Computed values

Calculations on an isolated Bi adatom at the B-type step (triangular microfacet) on Ir(111) with PBEsol (remark: the same calculation in r2SCAN+rVV10 missed its lab check on metal adatoms) yield an adatom adsorption energy at the lower step edge, referenced to the isolated atom (negative if bound) of -5.319 eV.

Calculations on a Zr monomer at a close-packed step on Pt(100) with r2SCAN+rVV10 (remark: this method missed its lab check on metal adatoms; the adatom is metastable, as it's lower once it enters or rearranges the surface; the program warned about an electronic state) yield an adatom adsorption energy at the lower step edge, referenced to the isolated atom (negative if bound) of -9.565 eV.